Calculated properties

disordered RuO2 layer on Ru(0001), with 3.8 OH per nm² (a model of ruthenium's native oxide), reaction [C4H9S]* + MoCl5 → Cl* + [C4H9S]MoCl4 at a full inhibitor layer of butanethiol (bound by BuSH + OH* → C4H9S* + H2O; 3.8 per nm²), 1.57 nm² supercell, gas pressure 10 Pa / transition-state theory on rev-vdW-DF2//r²SCAN+rVV10 (remark: not checked against measurements; an unconfirmed saddle; its electronic state is in doubt; one patch of a glass that a learned potential made; with estimated vibrations) / decadic logarithm of the reverse reaction rate constant, k in s⁻¹, at 400 °C: 9.8 / base-10 logarithm of the reactive sticking coefficient, 400 °C: -1.1
wurtzite CoO(0001) with 5.7 bridging OH per nm² (a model of native cobalt oxide), reaction [C4H9S]* + MoCl5 → Cl* + [C4H9S]MoCl4 at a full inhibitor layer of butanethiol (bound by BuSH + OH* → C4H9S* + H2O; 5.7 per nm²), 1.40 nm² supercell, gas pressure 10 Pa / transition-state theory on optB88-vdW//r²SCAN+rVV10 (remark: not checked against measurements; from a constrained structure, not a true saddle; in the adsorbed product the ligand only bridges to the surface; its electronic state is in doubt; other bonds change too; the top may be a constrained point on the way into the layer; this method nearly closes the oxide's gap; with estimated vibrations) / decadic logarithm of the reverse reaction rate constant, k in s⁻¹, at 400 °C: 8.1
clean (111) surface of platinum, reaction Ru(dmpd)2 → C14H21Ru* + H* (by C-H scission; Ru(dmpd)2 = bis(2,4-dimethylpentadienyl)ruthenium), 1.07 nm² supercell, gas pressure 10 Pa / transition-state theory on optB88-vdW//r²SCAN+rVV10 (remark: r2SCAN+rVV10 missed its lab check on sticking probabilities; a higher saddle may lie on the way; its electronic state is in doubt) / decadic logarithm of the reverse reaction rate constant, k in s⁻¹, at 250 °C: 6.7 / base-10 logarithm of the reactive sticking coefficient, 250 °C: 0.0
TiN (100), bare, reaction [C4H4N]* + Mo(CO)6 → [C4H4N]Mo(CO)5* + CO at a full inhibitor layer of pyrrole (bound by pyrrole → C4H4N* + ½ H2; 3.9 per nm²), 1.78 nm² supercell, gas pressure 10 Pa / transition-state theory on rev-vdW-DF2//r²SCAN+rVV10 (remark: not checked against measurements; an unconfirmed saddle; other bonds change too; with estimated vibrations) / decadic logarithm of the reverse reaction rate constant, k in s⁻¹, at 250 °C: 8.7
amorphous HfO2 with 6.7 OH per nm², reaction Hf(NEtMe)4 → HfC12H32N4(H)* (in which the surface's O-H bond parts, with what it took from the surface in brackets; Hf(NEtMe)4 = tetrakis(ethylmethylamido)hafnium) at a full inhibitor layer of (dimethylamino)trimethylsilane (bound by SiMe3(NMe2) + H* → SiC3H9* + C2H7N; 2.5 per nm²), 1.19 nm² cell, gas at 10 Pa / transition-state theory on rev-vdW-DF2//r²SCAN+rVV10 (remark: not checked against measurements; a product has no bond to the surface, and might desorb; an unconfirmed saddle; one patch of a glass that a learned potential made; with estimated vibrations) / decadic logarithm of the reverse reaction rate constant, k in s⁻¹, at 250 °C: 12.3
clean (110) surface of tungsten, reaction HfI4 → HfI4* (between the inhibitors) at a full inhibitor layer of (dimethylamino)trimethylsilane (bound by SiMe3(NMe2) → SiC5H14N* + ½ H2; 2.0 per nm²), 1.48 nm² supercell, gas pressure 10 Pa / transition-state theory on optB88-vdW//r²SCAN+rVV10 (remark: not checked against measurements; from a constrained structure, not a true saddle; other bonds change too; the inhibitors move aside, over an unknown barrier; the top may be a constrained point on the way into the layer; with estimated vibrations) / decadic logarithm of the reverse reaction rate constant, k in s⁻¹, at 250 °C: -5.1
clean (110) surface of copper, reaction Ru(EtCp)2 → C14H17Ru* + H* (by C-H scission; Ru(EtCp)2 = bis(ethylcyclopentadienyl)ruthenium), 1.08 nm² supercell, gas pressure 10 Pa / transition-state theory on r²SCAN+rVV10 (remark: this method missed its lab check on sticking probabilities) / decadic logarithm of the reverse reaction rate constant, k in s⁻¹, at 250 °C: 2.5 / base-10 logarithm of the reactive sticking coefficient, 250 °C: -0.1
amorphous MoO3 with 4.1 × 10¹⁴ OH/cm² (model of Mo native oxide), reaction O-H* + MoO2Cl2 → O-MoO2Cl* + HCl at a full inhibitor layer of pyridine (bound by pyridine → C5H4N* + H*; 2.0 per nm²), 1.46 nm² supercell, gas pressure 10 Pa / transition-state theory on rev-vdW-DF2//r²SCAN+rVV10 (remark: not checked against measurements; from a constrained structure, not a true saddle; its electronic state is in doubt; one patch of a glass that a learned potential made; with estimated vibrations) / decadic logarithm of the reverse reaction rate constant, k in s⁻¹, at 400 °C: 12.8 / base-10 logarithm of the reactive sticking coefficient, 400 °C: 0.0
clean (0001) surface of ruthenium, reaction Ru(tmm)(CO)3 → Ru(tmm)(CO)2* + CO* (Ru(tmm)(CO)3 = tricarbonyl(trimethylenemethane)ruthenium) at a full inhibitor layer of (dimethylamino)dimethyl(octyl)silane (bound by SiMe2(nOct)(NMe2) → SiC12H28N* + ½ H2; 1.9 per nm²), less one molecule per cell,, 1.57 nm² supercell, gas pressure 10 Pa / transition-state theory on r²SCAN+rVV10 (remark: not checked against measurements; from a constrained structure, not a true saddle; the rate leaves out the wait in a deeper state, so may be far too fast; the reference layer relaxed to a lower form; the top may be a constrained point on the way into the layer; with estimated vibrations) / decadic logarithm of the reverse reaction rate constant, k in s⁻¹, at 250 °C: -16.6 / base-10 logarithm of the reactive sticking coefficient, 250 °C: -0.6
Si(100)-(2×1), with one Cl on each dimer atom, reaction Ru(PhEt)(Et-chd) → Ru(PhEt)* + Et-chd (Ru(PhEt)(Et-chd) = (1-ethyl-1,4-cyclohexadiene)(ethylbenzene)ruthenium), 1.18 nm² cell, gas at 10 Pa / transition-state theory on optB88-vdW//r²SCAN+rVV10 (remark: r2SCAN+rVV10 missed its lab check on sticking probabilities; a lower path may exist; a spin crossing wasn't calculated; crowded by its periodic images) / decadic logarithm of the reverse reaction rate constant, k in s⁻¹, at 250 °C: 7.6 / base-10 logarithm of the reactive sticking coefficient, 250 °C: -15.1
amorphous Al2O3 with 7.2 OH per nm², reaction O-H* + AsH3 → O-AsH2* + H2 (with that O pulled off the surface in the product's settled form, so that the unit has no bond to the surface), 1.11 nm² cell, gas at 10 Pa / transition-state theory on HSE06-D3(BJ)//r²SCAN+rVV10 (remark: r2SCAN+rVV10 missed its lab check on sticking probabilities; a lower path may exist; a product has no bond to the surface, and might desorb; includes a surface proton's move; one patch of a glass that a learned potential made; the slab has a lower form) / decadic logarithm of the reverse reaction rate constant, k in s⁻¹, at 250 °C: -0.2
a-InGaZnO4 slab with 6.9 surface OH per nm², reaction Ru(PhEt)(Et-chd) → Ru(PhEt)* + Et-chd (Ru(PhEt)(Et-chd) = (1-ethyl-1,4-cyclohexadiene)(ethylbenzene)ruthenium), 1.16 nm² supercell, gas pressure 10 Pa / transition-state theory on optB88-vdW//r²SCAN+rVV10 (remark: r2SCAN+rVV10 missed its lab check on sticking probabilities; a lower path may exist; one patch of a glass that a learned potential made; the saddle may be that of another motion; the slab has a lower form; with estimated vibrations) / decadic logarithm of the reverse reaction rate constant, k in s⁻¹, at 250 °C: 3.1 / base-10 logarithm of the reactive sticking coefficient, 250 °C: -7.5
clean (110) surface of molybdenum, reaction MoF6 → MoF4* + F* + F* at a full inhibitor layer of aniline (bound by aniline → C6H6N* + ½ H2; 2.6 per nm²), 1.54 nm² supercell, gas pressure 10 Pa / transition-state theory on optB88-vdW//r²SCAN+rVV10 (remark: not checked against measurements; each molecule is taken to wait as the bound ion; the inhibitors move aside, over an unknown barrier; with estimated vibrations) / decadic logarithm of the reverse reaction rate constant, k in s⁻¹, at 400 °C: 2.8
clean (111) surface of rhodium, reaction MoO2Cl2 → MoO2Cl* + Cl* at a full inhibitor layer of butanethiol (bound by BuSH → C4H9S* + ½ H2; 7.0 per nm²), 0.99 nm² supercell, gas pressure 10 Pa / transition-state theory on optB88-vdW//r²SCAN+rVV10 (remark: not checked against measurements; a product has no bond to the surface, and might desorb; an inhibitor lifts off the surface, over an unknown barrier; an unconfirmed saddle; includes a rearrangement of the surface; its electronic state is in doubt; r2SCAN+rVV10's magnetism here may be an artefact; the inhibitors move aside, over an unknown barrier; with estimated vibrations) / decadic logarithm of the reverse reaction rate constant, k in s⁻¹, at 400 °C: 5.0
bare TaN(100) (cubic, distorted), reaction butanal → C4H7O* + H* (by C-H scission, on the surface's metal atoms), 1.54 nm² supercell, gas pressure 10 Pa / transition-state theory on r²SCAN+rVV10 (remark: this method missed its lab check on sticking probabilities; a lower path may exist; a structure isn't fully relaxed; the ideal slab's distortion is peculiar to this cell; with estimated vibrations) / decadic logarithm of the reverse reaction rate constant, k in s⁻¹, at 250 °C: 7.3 / base-10 logarithm of the reactive sticking coefficient, 250 °C: 0.0
hydroxylated monoclinic ZrO2(-111), with 4.5 bridging OH per nm², reaction O-H* + Mo(cht)(CO)3 → O-Mo(CO)3(cht·H)* (Mo(cht)(CO)3 = tricarbonyl(cycloheptatriene)molybdenum), 1.33 nm² cell, gas at 10 Pa / transition-state theory on ωB97M-V//r²SCAN+rVV10 (remark: r2SCAN+rVV10 missed its lab check on sticking probabilities; a lower, reacted state exists) / decadic logarithm of the reverse reaction rate constant, k in s⁻¹, at 250 °C: 7.6